Calculated properties

| Compound | Symmetry | Case | Functional | Remark | Result |
|---|---|---|---|---|---|
| cubic NbRhGe | F-43m, No. 216 | carbon replacing germanium, at the defect's most favorable μ limit | r²SCAN with HSE06 band edges | further charges may be stable | formation energy in the 0 charge state with the Fermi level at the valence band maximum 4.51 eV |
| cubic Ca₃AsCl₃ | Pm-3m, No. 221 | dysprosium replacing calcium, at the defect's most favorable μ limit | r²SCAN+rVV10 with HSE06 band edges | further charges may be stable | formation energy in the +1 charge state with the Fermi level at the valence band maximum -1.03 eV; formation energy in the -1 charge state with the Fermi level at the valence band maximum 3.91 eV |
| monoclinic La₄Al₂O₉ | P2₁/c, No. 14 | antisite lanthanum on the aluminum sublattice, site 4e, (x, y, z) = (0.15, 0.19, 0.62), μ limit with the lowest defect E_form | r²SCAN with HSE06 band edges | - | formation energy in the +2 charge state with the Fermi level at the valence band maximum 0.06 eV; formation energy in the +1 charge state with the Fermi level at the valence band maximum 0.87 eV; formation energy in the 0 charge state with the Fermi level at the valence band maximum 1.93 eV; formation energy in the -1 charge state with the Fermi level at the valence band maximum 6.89 eV; formation energy in the -2 charge state with the Fermi level at the valence band maximum 12.30 eV; formation energy in the -3 charge state with the Fermi level at the valence band maximum 17.85 eV |
| cubic GaAl₃As₄ | P-43m, No. 215 | interstitial arsenic, at the defect's most favorable μ limit | r²SCAN with HSE06 band edges | further charges may be stable | formation energy in the +3 charge state with the Fermi level at the valence band maximum 2.78 eV; formation energy in the +2 charge state with the Fermi level at the valence band maximum 2.65 eV; formation energy in the +1 charge state with the Fermi level at the valence band maximum 2.46 eV; formation energy in the 0 charge state with the Fermi level at the valence band maximum 3.63 eV; formation energy in the -1 charge state with the Fermi level at the valence band maximum 4.62 eV |
| hexagonal ScAl₃C₃ | P6₃/mmc, No. 194 | zirconium replacing scandium, at the defect's most favorable μ limit | r²SCAN with HSE06 band edges | - | formation energy in the +1 charge state with the Fermi level at the valence band maximum -0.59 eV; formation energy in the 0 charge state with the Fermi level at the valence band maximum 0.15 eV; formation energy in the -1 charge state with the Fermi level at the valence band maximum 1.07 eV; formation energy in the -2 charge state with the Fermi level at the valence band maximum 2.08 eV; formation energy in the -3 charge state with the Fermi level at the valence band maximum 3.22 eV |
| 2H-WSe₂ | - | iridium replacing tungsten, at the defect's most favorable μ limit | r²SCAN+rVV10 with HSE06 band edges | further charges may be stable | formation energy in the +3 charge state with the Fermi level at the valence band maximum 2.44 eV; formation energy in the +2 charge state with the Fermi level at the valence band maximum 2.01 eV; formation energy in the +1 charge state with the Fermi level at the valence band maximum 1.97 eV; formation energy in the 0 charge state with the Fermi level at the valence band maximum 2.65 eV; formation energy in the -1 charge state with the Fermi level at the valence band maximum 3.53 eV |
| AgBiSCl2 | Cmcm | S vacancy, in the growth that favours it most | r²SCAN with HSE06 band edges | further charges may be stable | formation energy in the +2 charge state with the Fermi level at the valence band maximum -0.55 eV |
| hexagonal La₃AgSiS₇ | P6₃, No. 173 | antisite silicon on the sulfur sublattice, 6c site at fractional coordinates (0.09, 0.26, 0.52), growth optimized for forming this defect | r²SCAN with HSE06 band edges | further charges may be stable | formation energy in the +4 charge state with the Fermi level at the valence band maximum -0.26 eV; formation energy in the +3 charge state with the Fermi level at the valence band maximum -0.40 eV; formation energy in the +2 charge state with the Fermi level at the valence band maximum 0.19 eV; formation energy in the +1 charge state with the Fermi level at the valence band maximum 1.79 eV; formation energy in the 0 charge state with the Fermi level at the valence band maximum 3.27 eV; formation energy in the -1 charge state with the Fermi level at the valence band maximum 5.27 eV |
| orthorhombic Bi₂Se₃ | - | arsenic replacing selenium, 4c site at fractional coordinates (0.37, 0.25, 0.55), growth optimized for forming this defect | r²SCAN+rVV10 with HSE06 band edges | - | formation energy in the +3 charge state with the Fermi level at the valence band maximum -1.18 eV; formation energy in the +2 charge state with the Fermi level at the valence band maximum -0.10 eV; formation energy in the +1 charge state with the Fermi level at the valence band maximum -0.06 eV; formation energy in the 0 charge state with the Fermi level at the valence band maximum 0.94 eV; formation energy in the -1 charge state with the Fermi level at the valence band maximum 1.46 eV |
| Cu2CdGeTe3S | Cm | N on S's site, in the growth that favours it most | r²SCAN+rVV10 with HSE06 band edges | - | formation energy in the 0 charge state with the Fermi level at the valence band maximum 2.68 eV; formation energy in the -1 charge state with the Fermi level at the valence band maximum 2.71 eV |
| tetragonal CaAu₂O₄ | I4₁/a, No. 88 | carbon replacing oxygen, in equilibrium with the host's decomposition products | r²SCAN with HSE06 band edges | - | formation energy in the 0 charge state with the Fermi level at the valence band maximum 7.08 eV; formation energy in the -1 charge state with the Fermi level at the valence band maximum 9.70 eV; formation energy in the -2 charge state with the Fermi level at the valence band maximum 12.81 eV |
| CdZn4Te4S | Imm2 | S on Te's site, site 4d at 0 0.1 0.3, in the growth that favours it most | r²SCAN+rVV10 with HSE06 band edges | - | formation energy in the 0 charge state with the Fermi level at the valence band maximum 0.36 eV |
| hexagonal WSeS | P-6m2, No. 187 | antisite sulfur on the selenium sublattice, at the defect's most favorable μ limit | r²SCAN+rVV10 with HSE06 band edges | - | formation energy in the 0 charge state with the Fermi level at the valence band maximum -0.08 eV |
| rhombohedral MgCN₂ | R-3m, No. 166 | vanadium replacing magnesium, at the defect's most favorable μ limit | r²SCAN with HSE06 band edges | - | formation energy in the -3 charge state with the Fermi level at the valence band maximum 15.73 eV |
| tetragonal Cd₄BeSe₅ | I-4, No. 82 | interstitial selenium, at the defect's most favorable μ limit | r²SCAN+rVV10 with HSE06 band edges | - | formation energy in the +3 charge state with the Fermi level at the valence band maximum 1.89 eV; formation energy in the +2 charge state with the Fermi level at the valence band maximum 1.19 eV; formation energy in the +1 charge state with the Fermi level at the valence band maximum 1.39 eV; formation energy in the 0 charge state with the Fermi level at the valence band maximum 1.86 eV; formation energy in the -1 charge state with the Fermi level at the valence band maximum 4.59 eV; formation energy in the -2 charge state with the Fermi level at the valence band maximum 6.48 eV |
| Pb(OH)Cl | C2/m | S on O's site, in the growth that favours it most | r²SCAN+rVV10 with HSE06 band edges | - | formation energy in the +2 charge state with the Fermi level at the valence band maximum 0.55 eV; formation energy in the +1 charge state with the Fermi level at the valence band maximum 0.93 eV; formation energy in the 0 charge state with the Fermi level at the valence band maximum 1.81 eV; formation energy in the -1 charge state with the Fermi level at the valence band maximum 5.81 eV; formation energy in the -2 charge state with the Fermi level at the valence band maximum 8.58 eV |